First-principles data

Crystal  Space group  System  Theory  Result
IrCo2Al  P4/mmm  (110) surface, 5.5 Å film  GGA-PBEsol  magnetization M 0.33 μB/atom
TiCoAl  I4mm  (100) surface, 4.2 Å film  GGA-PBEsol  γ_surf 2.59 J/m^2
tetragonal Sc₂Ge(001) surface  P4/nmm  thickness t = 22.3 Å  DFT-LDA  average DOS within approximately ±0.2 eV of the Fermi level 0.810 states/eV per atom
BaGe2P2  P42mc  Ca substituting for Ba (14-fold site), 1 in 8  r²SCAN  lattice parameter along the a axis 7.634 Å; lattice parameter c 8.504 Å; mean dopant-site bond length (CN = 14) 3.523 Å; relative change in volume per atom -1.093 %